Calculated properties

Formula, Case, Functional, Remark, Result
interstitial O near the interface of amorphous Al2O3 on amorphous In3GaZn2O8, "2.7 Å into the amorphous In3GaZn2O8 from interface 1, bonded to 1 In + 1 O + 1 Zn at charge +1, bonded to 2 Ga + 1 In at charge -2, Fermi level at the VBM of amorphous In3GaZn2O8, against O2 molecules", HISS, one site in one model; not converged with the cell's size; not checked against measurements, defect formation energy in charge state -2 5.36 eV
H_i near the SiO2/4H-SiC(0001) and (000-1) interfaces (structure model 3), "2.0 Å into the amorphous SiO2 from interface 2, the C face, (000-1), of 4H-SiC against SiO2, bonded to 1 C at charge +1, bonded to 1 C at charge -1, Fermi level at the VBM of 4H-SiC, against H2 molecules", HISS, one site in one model; includes a wider rearrangement of the stack; its depth differs with its charge; not checked against measurements, defect formation energy in charge state -1 1.70 eV
HCOO adsorbed on Ir(211) precovered with 12.8 F per nm², 1.09 nm² cell, optB88-vdW//rev-vdW-DF2, the same calculation in rev-vdW-DF2 missed its lab check on clean surfaces, "formation energy referenced to gas-phase H2O, CH4 and H2 1.75 eV; E_ads − E_ads(clean surface), positive if weaker 1.44 eV"
H interstitial near the Ge(110) interface with GeO2, "2.4 Å inside the Ge at interface 2, bonds to 2 Ge in the +1 charge state and to 1 Ge in the -1 charge state, Fermi level at Ge VBM, against molecular H2", HISS, one site in one model; not checked against measurements, defect formation energy in charge state +1 0.94 eV; defect formation energy in charge state 0 1.87 eV; defect formation energy in charge state -1 2.20 eV